Calculated properties

NbSe3 (P21/m) | r²SCAN+rVV10 | ΔE_f -0.80 eV atom⁻¹
Cl8 Cu2 Na1 Te1 (#2) | r²SCAN+rVV10 | calculated minimum direct energy gap 0.29 eV | calculated electronic band gap E_g with SOC included 0.21 eV
spinel MgGa2O4 (Fd-3m) | r²SCAN | gallium 4s occupation number per atom 0.5 | centroid of the occupied Ga 4s PDOS (E_VBM = 0) -5.05 eV | gallium 4p occupation number per atom 0.7 | centroid of the occupied Ga 4p PDOS (E_VBM = 0) -3.03 eV | oxygen 2p occupation number per atom 5.1 | centroid of the occupied O 2p PDOS (E_VBM = 0) -1.98 eV
Fr3ZnH5 (I4/mcm) | r²SCAN | conduction-band effective mass 0.77 m₀